DFT results

- CaF2 (Fm-3m), Na on Ca's site next to O on F's site, charge +2, atom: Na with 5 F at 2.12 to 2.56 Å and 1 O at 2.27 Å, part of the defect: r2SCAN ΔSCF (remark: such values missed their lab check, which had only other elements; HSE06 may give another structure) Na 1s BE shift referenced to the sodium-on-calcium defect with charge -1 1.56 eV, initial-state contribution to the Na 1s core-level shift relative to substitutional Na on the Ca site in charge state -1 1.78 eV, core-hole screening contribution to the Na 1s binding-energy shift with respect to substitutional Na_Ca with charge -1 -0.22 eV
- amorphous multicomponent oxide with In, Ga and Zn cations in a mole ratio of 2:3:1, O atom (of a hydroxyl; neighbours Ga at 1.89 Å (which has 5 O), In at 2.10 Å (6 O), Zn at 2.27 Å (5 O); H at 0.990 Å; 0.99 Å from the defect) at interstitial H (charge +1; as a hydroxyl; nearest metals Ga at 2.4 Å, Ga at 2.5 Å, Ga at 2.6 Å, In at 2.8 Å and Zn at 2.8 Å): r2SCAN with a full core hole (remark: such values missed their lab check; a learned potential made the glass) oxygen K-edge absorption threshold shift ΔE relative to the same atom in the absence of the defect 1.38 eV, O K-edge absorption centroid shift relative to the same atom without the defect 1.08 eV
- amorphous In-Ga oxide (In:Ga = 1:2), O atom (bonded to 3 In and 1 Ga at 1.98 to 2.37 Å), defect-free, quenched sample 7: LAK on r2SCAN geometries (remark: such values missed their lab check; a learned potential made the glass) nuclear quadrupole coupling constant C_Q of ¹⁷O 3.02 MHz
- wurtzite GaN, tin-fluorine pair (Sn_Ga–F_i), in its lowest form at each charge: r²SCAN (remark: not checked against measurements) relaxation volume in charge state 0 14.3 Å³, rate of change of formation energy with (001) in-plane biaxial tensile strain at charge 0 -279 meV/%, minimum ∂E_form/∂ε over orientations, uniaxial tension along [100] with lateral relaxation, charge state 0 -98 meV/%, highest slope of formation energy vs. tensile strain among defect orientations, uniaxial stress along [100], charge 0 -86 meV/%